crystal	system	theory	remark	(+1/0) charge transition level above the VBM of orthorhombic Hf0.5Zr0.5O2 [eV]
O interstitial near the o-Hf0.5Zr0.5O2(100)/a-SiO2 interface	depth of 1.0 Å in amorphous SiO2 from interface 2, 1 O neighbor(s) in charge state +2, 1 Hf and 1 Si neighbor(s) in charge state -2	r2SCAN	one site in one model; a metastable level in HSE06; includes a wider rearrangement of the stack; the same calculation in HSE06 missed its lab check	2.01